rock-salt titanium nitride, +1% [001] uniaxial strain by DFT-PBE -> lowest optical phonon frequency at Γ (imaginary shown as negative) 471.7 1/cm
wurtzite aluminum nitride, +1.6% equibiaxial strain in (11-20) by MEAM (force field) -> lowest optical phonon frequency at Γ (imaginary shown as negative) 181.8 1/cm
trigonal ordered In0.5Ga0.5Se (P-3m1, no. 164) by PET-OMat-S+D3(BJ) (machine-learned potential) -> lowest optical phonon frequency at Γ (imaginary shown as negative) 17.91 1/cm
wurtzite cadmium telluride (P6_3mc, no. 186) by RPBE+D3 -> lowest optical phonon frequency at Γ (imaginary shown as negative) 13.86 1/cm
tetragonal WSi2 (I4/mmm) by DFT (LDA) -> lowest optical phonon frequency at Γ (imaginary shown as negative) 263.0 1/cm
tetragonal Ba2PbSnO6 (P4/mmm, no. 123) by SevenNet-l3i5 (machine-learned potential) -> lowest optical phonon frequency at Γ (imaginary shown as negative) -66.21 1/cm
tetragonal La2WO6 (I-42m, no. 121) by PET-OMAD-S (machine-learned potential) -> lowest optical phonon frequency at Γ (imaginary shown as negative) -96.44 1/cm
GaAlP2 (P3m1), at 4 GPa by DFT-PBEsol -> lowest optical phonon frequency at Γ (imaginary shown as negative) 64.34 1/cm
CuH4NiO4 (P-1) by rVV10 -> lowest optical phonon frequency at Γ (imaginary shown as negative) -116.2 1/cm
CuPt-type In0.5Ga0.5P, +2% (0001) biaxial strain, out-of-plane dimension fixed by PET-OMAD-S (machine-learned potential) -> lowest optical phonon frequency at Γ (imaginary shown as negative) 62.80 1/cm
C15 CaPd2, at 6 GPa by DFT-PBE -> lowest optical phonon frequency at Γ (imaginary shown as negative) 65.11 1/cm
monoclinic aluminum chloride (C2/m, no. 12), +1% [010] uniaxial strain by PBE+D3(BJ) -> lowest optical phonon frequency at Γ (imaginary shown as negative) 113.6 1/cm, average ε_∞ 3.098, orientationally averaged refractive index in the long-wavelength limit 1.760; vs measured: unstrained AlCl3 (C2/m): refractive index = 1.56 (at 589 nm)